Simulation summary

## MgLi3 (Pm-3m), on the lattice of MgGa3
DFT-LDA results
remark: without LO-TO splitting
top zone-centre optical mode: 418 1/cm

## ordered ScIn0.5Ga0.5O3 (R3), R3 site ordering, fraction of unlike pairs = 33%
r2SCAN meta-GGA results
formation energy per atom: -2.82 eV/atom

## Al3Cu2CoTaScLi (Pm)
HSE06 hybrid DFT results
volume per atom: 15.1 Å3/atom

## BaAu2GeS2Se2 (P21212), on the lattice of SrAu2GeS2Se2
M06-2X results
calculated E_gap: 3.94 eV

## HgScAu (P-62m)
DFT (PBEsol) results
volume per atom: 19.4 Å3/atom

## Pd3V (Pm-3m), +1% (001) biaxial strain
AM05 results
electronic DOS in a window of about ±0.2 eV centered on the Fermi energy: 1.170 states/eV per atom
spin polarisation in the vicinity of the Fermi level: 88.81 %
highest spin magnetic moment among all atomic sites: 1.293 Bohr magnetons
elastic strain energy: 2.397 meV atom⁻¹
average in-plane stress (tensile positive): 2.704 GPa

## CsCl-type SrSe (Pm-3m)
WC results
electron band mass: 0.39 m₀

## C12H8AgN5O3 (C2), at 2 GPa
HISS results
calculated E_gap: 3.60 eV